Formula  Symmetry  System  Method  Result
Ga2PdF8  C2/m  -  PBEsol+DMFT  maximum PM-phase persistent d-shell moment 1.881 Bohr magnetons; maximum short-time (τ = 0) d-shell moment 1.911 Bohr magnetons
Pt3V  I4/mmm  in the VAg3 lattice  PBEsol+DMFT  maximum PM-phase persistent d-shell moment 0.900 Bohr magnetons; maximum short-time (τ = 0) d-shell moment 2.086 Bohr magnetons; quasiparticle mass renormalisation 1.538
WNb2Si3C6  P3m1  -  PBEsol+DMFT  maximum PM-phase persistent d-shell moment 0.061 Bohr magnetons; maximum short-time (τ = 0) d-shell moment 1.664 Bohr magnetons; quasiparticle mass renormalisation 1.030
HfZr2CrN4  C2  -  PBEsol+DMFT  maximum PM-phase persistent d-shell moment 2.589 Bohr magnetons; maximum short-time (τ = 0) d-shell moment 2.939 Bohr magnetons